DFT results

formula & theory & shortest C–Co bond length between adsorbate and surface [Å] & shortest N–Co bond length between adsorbate and surface [Å] & longest intra-adsorbate C-H bond length [Å] & length of the longest C-C bond within the adsorbed species [Å] & internal C-N bond length of the adsorbate [Å] \\
\hline
CH$_{3}$C(CH$_{2}$)N(ads) on Co(0001) & rev-vdW-DF2 & 2.01 & 1.88 & 1.14 & 1.50 & 1.36 \\